Simulation summary

As32Ge22Se38.2Te7.8 glass was studied in r²SCAN+D3 (remark: a learned potential made the glass), where its calculated gap without tail states equals 1.426 eV. Within HSE06, As12Ge10Te78 glass (remark: a learned potential made the glass) is found to have a calculated gap without tail states of 1.264 eV. Ge37Te63 glass was studied in HSE06 (remark: a learned potential made the glass), where its calculated gap without tail states equals 1.202 eV. Within r²SCAN+D3, amorphous Ge18Si13Ga9Se60 (remark: a learned potential made the glass) is found to have a calculated gap without tail states of 1.965 eV.